DFT results

Compound, Symmetry, System, Theory, Result, expt.
Te2 V3, I4/mmm, -, r2SCAN, mean density of states in a window of roughly ±0.2 eV centred on E_F 0.740 states/eV per atom, -
Zr2Ir, I4/mcm, +1.5% shear strain between [100] and [001], PET-OMat-S (machine-learned potential), lowest Γ-point phonon frequency excluding acoustic modes (imaginary reported as negative) 90.43 cm^-1, -
SiGe4, R3m, -, HSE06, calculated bandgap energy 1.00 eV, "Ge0.8Si0.2 (alloy, Fd-3m): band gap = 0.86 eV (single crystal)"
N2 Si1 Zn1, R3m, -, optB88-vdW, lowest Γ-point phonon frequency excluding acoustic modes (imaginary reported as negative) 161.8 cm^-1, -